Computed values

| Compound | Space group | System | Method | E_vac − E_VBM [eV] |
|---|---|---|---|---|
| Cs2RbAsF6 | Fm-3m | (110) surface, 13.3 Å film | r²SCAN+rVV10 | 5.2 |